Calculated properties

| Formula | Case | Theory | Remark | net Cu deposition per ALD cycle at 400 °C [atoms/nm²] |
|---|---|---|---|---|
| thermal ALD of copper on the (111) surface of Cu from [Cu(N,N'-dimethylacetamidinate)]2 and then H2 | doses: 10 Pa for 2 s then 100 Pa for 10 s, with 5 s purges, Me-amd: N,N'-dimethylacetamidinate | a mean-field microkinetic model on rev-vdW-DF2 (worse than guessing on published processes) | this model missed its lab check; the precursor already loosens a ligand as it lands; the model has no sink for the precursor's carbon, so any that stays limits growth; unlimited, CVD-like growth from an endless supply of gas, with solid C favoured | 240000 |